Simulation summary

amorphous SiO₂ with 4.1 OH per 100 Å² of surface, MoCl5 adsorbed on a full inhibitor layer of butanoic acid (bound by nPrCOOH + OH* → C4H7O2* + H2O; 3.4 per nm²), less one molecule per cell,, cell footprint 1.45 nm²; transition-state theory on optB88-vdW//r²SCAN+rVV10 (remark: not checked against measurements; one patch of a glass that a learned potential made; the slab has a lower form; with estimated vibrations); activation energy of non-dissociative desorption at 400 °C (Arrhenius): 1.27 eV; log10(k_des/s⁻¹) for molecular desorption at 250 °C: 5.5; log10(k_des/s⁻¹) for molecular desorption at 400 °C: 8.3; log10(k_des/s⁻¹) for molecular desorption at 550 °C: 10.0
a-Si₃N₄ with 4.3 NH₂/nm² and 4.3 NH/nm², RuO4 adsorbed on a full inhibitor layer of butyltrihydroxysilane (bound by Si(nBu)(OH)3 + NH2* → SiC4H11O3* + NH3; 3.4 per nm²), less one molecule per cell,, cell footprint 1.16 nm²; transition-state theory on r²SCAN+rVV10 (remark: not checked against measurements; one patch of a glass that a learned potential made; the reference layer relaxed to a lower form; the slab has a lower form; with estimated vibrations); activation energy of non-dissociative desorption at 250 °C (Arrhenius): 0.72 eV; log10 of the desorption prefactor of the molecularly adsorbed species in s⁻¹ at 250 °C: 15.4; log10(k_des/s⁻¹) for molecular desorption at 150 °C: 6.8; log10(k_des/s⁻¹) for molecular desorption at 250 °C: 8.4; log10(k_des/s⁻¹) for molecular desorption at 350 °C: 9.5
W(110) (clean surface), Mo(CO)6 adsorbed on a full inhibitor layer of trimethylamine (bound by NMe3 → C3H8N* + ½ H2; 3.4 per nm²), cell footprint 1.48 nm²; transition-state theory on r²SCAN+rVV10 (remark: not checked against measurements; with estimated vibrations); activation energy of non-dissociative desorption at 250 °C (Arrhenius): 0.38 eV; log10 of the desorption prefactor of the molecularly adsorbed species in s⁻¹ at 250 °C: 16.4; log10(k_des/s⁻¹) for molecular desorption at 150 °C: 11.8; log10(k_des/s⁻¹) for molecular desorption at 250 °C: 12.7
amorphous HfO2 with 6.7 OH per nm², (cyclopentadienyl)tris(dimethylamido)hafnium adsorbed on a full inhibitor layer of acetic acid (bound by AcOH + OH* → C2H3O2* + H2O; 6.7 per nm²), 1.19 nm² cell; transition-state theory on r²SCAN+rVV10 (remark: not checked against measurements; one patch of a glass that a learned potential made; with estimated vibrations); activation energy of non-dissociative desorption at 250 °C (Arrhenius): 0.84 eV; log10 of the desorption prefactor of the molecularly adsorbed species in s⁻¹ at 250 °C: 19.1; log10(k_des/s⁻¹) for molecular desorption at 150 °C: 9.1; log10(k_des/s⁻¹) for molecular desorption at 250 °C: 11.0; log10(k_des/s⁻¹) for molecular desorption at 350 °C: 12.3
bare Cu(111), hexafluoroacetylacetone (enol) adsorbed, 0.88 nm² cell; transition-state theory on r²SCAN+rVV10; activation energy of non-dissociative desorption at 250 °C (Arrhenius): 0.78 eV; log10 of the desorption prefactor of the molecularly adsorbed species in s⁻¹ at 250 °C: 18.2; log10(k_des/s⁻¹) for molecular desorption at 150 °C: 8.9; log10(k_des/s⁻¹) for molecular desorption at 250 °C: 10.7; log10(k_des/s⁻¹) for molecular desorption at 350 °C: 11.9; log10(k_des/s⁻¹) for molecular desorption at 450 °C: 12.7
Mo(110) (clean surface), Mo(CO)6 adsorbed on a full inhibitor layer of benzotriazole (bound by benzotriazole → C6H5N3*; 2.0 per nm²), less one molecule per cell,, cell footprint 1.54 nm²; transition-state theory on optB88-vdW//r²SCAN+rVV10 (remark: not checked against measurements; the adsorbed molecule has taken so much charge that it has all but reacted; with estimated vibrations); activation energy of non-dissociative desorption at 250 °C (Arrhenius): 4.66 eV; log10(k_des/s⁻¹) for molecular desorption at 150 °C: -34.9; log10(k_des/s⁻¹) for molecular desorption at 250 °C: -24.3; log10(k_des/s⁻¹) for molecular desorption at 350 °C: -17.1
Ru(0001) (clean surface), tetrakis(ethylmethylamido)hafnium adsorbed on a full inhibitor layer of butanal (bound by butanal → C4H7O* + ½ H2; 3.8 per nm²), less one molecule per cell,, cell footprint 1.57 nm²; transition-state theory on rev-vdW-DF2//r²SCAN+rVV10 (remark: not checked against measurements; with estimated vibrations); activation energy of non-dissociative desorption at 250 °C (Arrhenius): 0.85 eV; log10(k_des/s⁻¹) for molecular desorption at 150 °C: 10.2; log10(k_des/s⁻¹) for molecular desorption at 250 °C: 12.2
bare TiN(100) surface, MoCl5 adsorbed on a full inhibitor layer of trimethoxy(phenyl)silane (bound by SiPh(OMe)3 → SiC8H11O2* + CH3O*; 1.1 per nm²), less one molecule per cell,, cell footprint 1.78 nm²; transition-state theory on r²SCAN+rVV10 (remark: not checked against measurements; with estimated vibrations); activation energy of non-dissociative desorption at 400 °C (Arrhenius): 7.05 eV; log10 of the desorption prefactor of the molecularly adsorbed species in s⁻¹ at 400 °C: 19.3; log10(k_des/s⁻¹) for molecular desorption at 250 °C: -48.7; log10(k_des/s⁻¹) for molecular desorption at 400 °C: -33.5; log10(k_des/s⁻¹) for molecular desorption at 550 °C: -23.9
amorphous Al₂O₃ with 7.2 OH per 100 Å² of surface, MoO2Cl2 adsorbed on a full inhibitor layer of pivalic acid (bound by tBuCOOH + OH* → C5H9O2* + H2O; 3.6 per nm²), less one molecule per cell,, cell footprint 1.11 nm²; transition-state theory on rev-vdW-DF2//r²SCAN+rVV10 (remark: not checked against measurements; one patch of a glass that a learned potential made; the slab has a lower form; with estimated vibrations); activation energy of non-dissociative desorption at 400 °C (Arrhenius): 0.76 eV; log10(k_des/s⁻¹) for molecular desorption at 250 °C: 9.9; log10(k_des/s⁻¹) for molecular desorption at 400 °C: 11.6; log10(k_des/s⁻¹) for molecular desorption at 550 °C: 12.6
amorphous TiO₂ with 4.1 OH per 100 Å² of surface, MoO2Cl2 adsorbed on a full inhibitor layer of trimethoxy(propyl)silane (bound by Si(nPr)(OMe)3 + H* → SiC5H13O2* + CH4O; 2.0 per nm²), cell footprint 1.46 nm²; transition-state theory on ωB97M-V//r²SCAN+rVV10 (remark: not checked against measurements; one patch of a glass that a learned potential made; with estimated vibrations); activation energy of non-dissociative desorption at 400 °C (Arrhenius): 1.35 eV; log10(k_des/s⁻¹) for molecular desorption at 250 °C: 4.8; log10(k_des/s⁻¹) for molecular desorption at 400 °C: 7.7; log10(k_des/s⁻¹) for molecular desorption at 550 °C: 9.6
bare C54 TiSi₂(001) surface, butanethiol adsorbed, cell footprint 1.57 nm²; transition-state theory on optB88-vdW//r²SCAN+rVV10 (remark: not checked against measurements; the slab has a lower form); activation energy of non-dissociative desorption at 250 °C (Arrhenius): 1.34 eV; log10(k_des/s⁻¹) for molecular desorption at 150 °C: 1.9; log10(k_des/s⁻¹) for molecular desorption at 250 °C: 5.0; log10(k_des/s⁻¹) for molecular desorption at 350 °C: 7.1; log10(k_des/s⁻¹) for molecular desorption at 450 °C: 8.5